First-principles data

r2SCAN meta-GGA gives YGaAlN3 [Cm] (Cm-type order, 29% pairs of dissimilar atoms) (remark: doubtful: it includes the strain energy of another functional's geometry) an energy relative to the Cm order with 57% unlike pairs of -0.046 meV/atom.